First-principles data

monoclinic CuCdO$_{2}$ (space group #12), temperature: 300 by Boltzmann equation in r²SCAN+U (remark: without scattering by spins) → mean lattice thermal conductivity at 300 K by the Boltzmann equation in r2SCAN+U 12.11 W/(m K), lattice thermal conductivity in its worst direction at 300 K by the Boltzmann equation in r2SCAN+U 8.83 W/(m K), ratio of the best direction's lattice thermal conductivity to the worst's at 300 K by the Boltzmann equation in r2SCAN+U 1.86